Calculated properties

Within rev-vdW-DF2, subsurface boron occupying an interstitial position in Mo(100) (1.3 B atoms/nm², most stable site up to 2.15 Å deep) (remark: a host atom moved far off its site; metastable, as a structure with a displaced host atom lies lower) is found to have a vertical offset of B above the highest atoms of the clean substrate of -0.72 Å, a d_min(B–Mo) of 2.17 Å and a B Bader charge of -0.85 e.
Within rev-vdW-DF2, B adsorbed on Al-terminated NiAl(100) (1.5 B atoms/nm², most stable site) is found to have a vertical offset of B above the highest atoms of the clean substrate of 0.81 Å, a d_min(B–Al) of 2.11 Å, a d_min(B–Ni) of 2.38 Å and a B Bader charge of -2.50 e.